DFT results

- NiTe6V6 (P-62m): r²SCAN+rVV10 calculated density 6.93 g/cm^3, energy above the lowest-energy combination of other phases 112 meV atom⁻¹, cohesive energy 4.28 eV atom⁻¹
- Ti2O3(NO3)2 (C2/m): r²SCAN+U+rVV10 calculated density 3.02 g/cm^3
- Ba3La2Sb4 (R3): DFT (r2SCAN) calculated density 5.55 g/cm^3, energy above the lowest-energy combination of other phases 102 meV atom⁻¹, cohesive energy 4.01 eV atom⁻¹
- Ag2LiO4V (I-4): DFT (r2SCAN) calculated density 5.34 g/cm^3, energy above the lowest-energy combination of other phases 10 meV atom⁻¹, cohesive energy 4.60 eV atom⁻¹
- CrF8V (P2): r²SCAN+U+rVV10 calculated density 3.23 g/cm^3, energy above the lowest-energy combination of other phases 11 meV atom⁻¹
- NiAs-type AlAs (P63/mmc), no spin: r²SCAN+rVV10 calculated density 4.71 g/cm^3, cohesive energy 3.72 eV atom⁻¹, DOS at the Fermi level 0.14 per eV per atom; vs experiment: AlAs (sphalerite, F-43m): cohesive energy = 172.35 kcal/mol (heat of atomization from formation and evaporation heats); AlAs (zincblende, F-43m): density = 3.7 g/cm³ (298 K)
- CoO6Sc2Zr (P-1): r²SCAN+U calculated density 4.71 g/cm^3, energy above the lowest-energy combination of other phases 34 meV atom⁻¹
- MnGeTeO6 (P321): r²SCAN+U+rVV10 calculated density 5.97 g/cm^3, energy above the lowest-energy combination of other phases 22 meV atom⁻¹
- Al2Mn5Si3 (P4/m): DFT (r2SCAN) calculated density 5.43 g/cm^3, energy above the lowest-energy combination of other phases 61 meV atom⁻¹, cohesive energy 4.02 eV atom⁻¹, DOS at the Fermi level 0.54 per eV per atom
- FeO6Si2Sr (Ama2): r²SCAN+U calculated density 3.42 g/cm^3, energy above the lowest-energy combination of other phases 31 meV atom⁻¹
- Lu2O5Ru (P21/c): DFT (r2SCAN) calculated density 9.30 g/cm^3, energy above the lowest-energy combination of other phases 100 meV atom⁻¹, cohesive energy 6.42 eV atom⁻¹
- InN5Zr3 (P-1): DFT (r2SCAN) calculated density 6.20 g/cm^3, energy above the lowest-energy combination of other phases 44 meV atom⁻¹, cohesive energy 6.21 eV atom⁻¹
- Ge2O5W (Immm): DFT (r2SCAN) calculated density 4.68 g/cm^3, energy above the lowest-energy combination of other phases 267 meV atom⁻¹, cohesive energy 5.32 eV atom⁻¹
- Cr3SiV2 (Cmcm): DFT (r2SCAN) calculated density 6.25 g/cm^3, energy above the lowest-energy combination of other phases 69 meV atom⁻¹, cohesive energy 4.30 eV atom⁻¹, DOS at the Fermi level 0.55 per eV per atom
- HfP2Se7 (P1): r²SCAN+rVV10 calculated density 4.98 g/cm^3, energy above the lowest-energy combination of other phases 44 meV atom⁻¹, cohesive energy 3.74 eV atom⁻¹
- N5Nb2ScZn (Pnma): DFT (r2SCAN) calculated density 5.62 g/cm^3, energy above the lowest-energy combination of other phases 108 meV atom⁻¹, cohesive energy 5.79 eV atom⁻¹
- B2Mo3 (P4/mbm): DFT (r2SCAN) calculated density 9.05 g/cm^3, energy above the lowest-energy combination of other phases 21 meV atom⁻¹, cohesive energy 6.25 eV atom⁻¹, DOS at the Fermi level 0.47 per eV per atom; vs experiment: density = 9.08 g/cm³ (X-ray density from lattice constants)
- Ca2HNNiPd (Pmmm): DFT (r2SCAN) calculated density 4.80 g/cm^3, cohesive energy 4.03 eV atom⁻¹, DOS at the Fermi level 0.28 per eV per atom
- Ga4O5 (Pnma): DFT (r2SCAN) calculated density 5.50 g/cm^3, energy above the lowest-energy combination of other phases 29 meV atom⁻¹, cohesive energy 4.76 eV atom⁻¹
- CdCr2S3Se (Imm2): DFT (r2SCAN) calculated density 4.61 g/cm^3, energy above the lowest-energy combination of other phases 8 meV atom⁻¹, cohesive energy 3.74 eV atom⁻¹
- Au2F3Ta (C2/c): DFT (r2SCAN) calculated density 10.82 g/cm^3, energy above the lowest-energy combination of other phases 61 meV atom⁻¹, cohesive energy 4.95 eV atom⁻¹, DOS at the Fermi level 0.25 per eV per atom
- WS4 (C2): r²SCAN+rVV10 calculated density 4.32 g/cm^3, energy above the lowest-energy combination of other phases 23 meV atom⁻¹, cohesive energy 4.67 eV atom⁻¹
- BaBiFS2 (Pmn21): r²SCAN+rVV10 calculated density 5.71 g/cm^3, energy above the lowest-energy combination of other phases 16 meV atom⁻¹, cohesive energy 4.37 eV atom⁻¹
- GeTa2Te6 (P-1): r²SCAN+rVV10 calculated density 7.73 g/cm^3, energy above the lowest-energy combination of other phases 35 meV atom⁻¹, cohesive energy 4.28 eV atom⁻¹, DOS at the Fermi level 0.05 per eV per atom
- Sb2O2(C2O4) (C2/m): r²SCAN+U+rVV10 calculated density 4.13 g/cm^3
- AuGaHfO3 (P21/c): DFT (r2SCAN) calculated density 10.24 g/cm^3, energy above the lowest-energy combination of other phases 70 meV atom⁻¹, cohesive energy 5.96 eV atom⁻¹
- CuNiO6Ru2 (C2/m): r²SCAN+U calculated density 6.07 g/cm^3, energy above the lowest-energy combination of other phases 193 meV atom⁻¹, DOS at the Fermi level 0.12 per eV per atom
- Sb2Se5Si (P-1): r²SCAN+rVV10 calculated density 4.60 g/cm^3, energy above the lowest-energy combination of other phases 37 meV atom⁻¹, cohesive energy 3.32 eV atom⁻¹
- Be3Co2Ru (C2/m): DFT (r2SCAN) calculated density 7.10 g/cm^3, energy above the lowest-energy combination of other phases 101 meV atom⁻¹, cohesive energy 4.70 eV atom⁻¹, DOS at the Fermi level 0.46 per eV per atom
- Sb3ScTe6 (C2/m): r²SCAN+rVV10 calculated density 6.01 g/cm^3, cohesive energy 3.22 eV atom⁻¹
- tetragonal SiS2 (I-42d): DFT (r2SCAN) calculated density 2.28 g/cm^3, energy above the lowest-energy combination of other phases 22 meV atom⁻¹, cohesive energy 4.26 eV atom⁻¹; vs experiment: SiS2 (Ibam): density = 2020 kg/m³, or 2.02 g/cm³ (298 K), cohesive energy = 4.21 eV per atom (heats of formation)
- Cu4Si3 (I-4m2): DFT (r2SCAN) calculated density 5.69 g/cm^3, energy above the lowest-energy combination of other phases 61 meV atom⁻¹, cohesive energy 4.22 eV atom⁻¹, DOS at the Fermi level 0.21 per eV per atom